{"compound": "CoNiP", "space_group": "P4/nmm", "system": "+3% biaxial strain in the (100) plane, other dimensions held", "method": "WC", "E_strained − E_unstrained [meV per atom]": 31.39, "mean in-plane stress σ_∥ (positive = tensile) [GPa]": 13.98}
{"compound": "AuCu", "space_group": "Pm-3m", "system": "-2.4% biaxial strain in the (001) plane", "method": "EAM (force field)", "E_strained − E_unstrained [meV per atom]": -0.770, "mean in-plane stress σ_∥ (positive = tensile) [GPa]": 0.709}
{"compound": "CrPt4Ni3", "space_group": "I4/mmm", "system": "-1.2% uniaxial strain along [001]", "method": "LDA", "E_strained − E_unstrained [meV per atom]": 1.274, "uniaxial normal stress (compression negative) [GPa]": -2.511}
{"compound": "HgZn3S4", "space_group": "P3m1", "system": "+1% biaxial strain in the (0001) plane", "method": "Stillinger-Weber (force field)", "E_strained − E_unstrained [meV per atom]": 1.652, "mean in-plane stress σ_∥ (positive = tensile) [GPa]": 1.283}
{"compound": "alpha-Bi2Se3", "system": "+0.5% uniaxial strain along [11-20]", "method": "r2SCAN+D3(BJ)", "E_strained − E_unstrained [meV per atom]": 0.143, "uniaxial normal stress (compression negative) [GPa]": 0.327}
{"compound": "Mg3Y4Ag", "space_group": "P4/mmm", "system": "-0.5% biaxial strain in the (110) plane", "method": "PET-OMat-S (machine-learned potential)", "E_strained − E_unstrained [meV per atom]": 0.390, "mean in-plane stress σ_∥ (positive = tensile) [GPa]": -0.476}
{"compound": "PbTi3O7", "space_group": "P21/m", "system": "+3% uniaxial strain along [010]", "method": "r2SCAN", "E_strained − E_unstrained [meV per atom]": 7.303, "uniaxial normal stress (compression negative) [GPa]": 6.480}
{"compound": "Si3GeC2", "space_group": "Cmc21", "system": "+1% uniaxial strain along [100], other dimensions held", "method": "MACE-MPA-0 (machine-learned potential)", "E_strained − E_unstrained [meV per atom]": 0.926, "uniaxial normal stress (compression negative) [GPa]": 2.206}
{"compound": "SiO2", "space_group": "P6222", "system": "+2.4% uniaxial strain along [0001]", "method": "r2SCAN", "E_strained − E_unstrained [meV per atom]": 2.659, "uniaxial normal stress (compression negative) [GPa]": 2.688}
{"compound": "Ga7P4Sb3", "space_group": "R3m", "system": "-0.75% biaxial strain in the (11-20) plane", "method": "PBEsol", "E_strained − E_unstrained [meV per atom]": 1.341, "mean in-plane stress σ_∥ (positive = tensile) [GPa]": -1.096}
{"compound": "VCrFe4Pt18", "space_group": "I4/mmm", "system": "-1.6% biaxial strain in the (001) plane", "method": "PET-OMat-S (machine-learned potential)", "remark": "not the ground state", "E_strained − E_unstrained [meV per atom]": 5.941, "mean in-plane stress σ_∥ (positive = tensile) [GPa]": -4.190}
{"compound": "C16H4Cl4N4", "space_group": "P-1", "system": "+0.5% biaxial strain in the (001) plane", "method": "r2SCAN+rVV10", "E_strained − E_unstrained [meV per atom]": 0.018, "mean in-plane stress σ_∥ (positive = tensile) [GPa]": 0.061}
{"compound": "Pt2In3", "space_group": "P-3m1", "system": "-3% uniaxial strain along [11-20]", "method": "SevenNet-0 (machine-learned potential)", "E_strained − E_unstrained [meV per atom]": 3.366, "uniaxial normal stress (compression negative) [GPa]": -1.611}
{"compound": "Hf3NbCN2", "space_group": "Imm2", "system": "+1% uniaxial strain along [001], other dimensions held", "method": "PET-OMAD-S (machine-learned potential)", "E_strained − E_unstrained [meV per atom]": 1.634, "uniaxial normal stress (compression negative) [GPa]": 3.925}
{"compound": "TiSn3Se8", "system": "sheet, -0.75% uniaxial strain in its plane, at right angles to a shortest lattice vector", "method": "r2SCAN", "E_strained − E_unstrained [meV per atom]": 0.408, "2D uniaxial stress σ (positive in tension) [N/m]": -0.454}
{"compound": "Ni2In3", "space_group": "P-3m1", "system": "-1.2% uniaxial strain along [0001]", "method": "SG4", "remark": "doubtful", "E_strained − E_unstrained [meV per atom]": 1.650}